fluorinated α-Al2O3(0001), with 15.3 bridging F per nm², surface Al atom (bonded to 3 F and 3 O; 0.8 Å below the surface's top heavy atom; one of 14 alike); PBEsol ΔSCF on r²SCAN+rVV10 geometries (remark: its lab check passed, but had no case like this; its calibration, in a metal, may not carry over); binding energy E_b of the aluminum 2p3/2 level with respect to the vacuum level on a scale anchored to one measured peak: 81.41 eV
clean RuAl(110) surface, Al atom (in C2H6Al; bonded to 2 C, and to 2 Ru of the surface) of reacted AlMe2Cl (split into C2H6Al (on Ru) and Cl (on Al and Ru)), coverage 1.00 per nm²; RPBE ΔSCF on r²SCAN+rVV10 geometries (remark: its lab check passed, but had no case like this; its calibration, in a metal, may not carry over; other products may be lower); Al 2p3/2 XPS peak position on a Fermi-referenced binding-energy scale calibrated with one measured line: 72.64 eV
clean NiAl(110) surface, surface Al atom (bonded to 6 Ni and 2 Al, and to Cl of the adsorbate; 0.2 Å above the adsorbate-free surface's top heavy atom; one of 2 alike) beside intact adsorbed InCl3, coverage 1.08 per nm²; RPBE ΔSCF on r²SCAN+rVV10 geometries (remark: its lab check passed, but had no case like this; its calibration, in a metal, may not carry over); Al 2p3/2 XPS peak position on a Fermi-referenced binding-energy scale calibrated with one measured line: 72.93 eV
CH₃-terminated amorphous SiO₂ (4.1 Si-CH₃ nm⁻²), Al atom (bonded to O and 2 C, and to O of the surface) of intact adsorbed AlMe2(OiPr), coverage 0.69 per nm²; r²SCAN ΔSCF on r²SCAN+rVV10 geometries (remark: its lab check passed, but had no case like this; one small patch, and a learned potential made the glass; its calibration, in a metal, may not carry over); Al 2p3/2 XPS binding energy referred to the vacuum level of the surface before adsorption and calibrated to a single measured peak: 78.54 eV
AlN(0001) with 3/4 ML of F (1 ML = one per top-layer Al atom), surface Al atom (bonded to 3 N, and to Cl of the adsorbate; 1.7 Å below the adsorbate-free surface's top heavy atom) beside reacted AlCl3 (split into AlCl2 (on Al and F) and Cl (on Al)), coverage 1.00 per nm²; r²SCAN ΔSCF on r²SCAN+rVV10 geometries (remark: its lab check passed, but had no case like this; the slab has an unscreened polarization field; the slab's own field lowers the top's lines by roughly 0.55 eV against the substrate's; its calibration, in a metal, may not carry over; other products may be lower); Al 2p3/2 XPS binding energy referred to the vacuum level of the surface before adsorption and calibrated to a single measured peak: 79.91 eV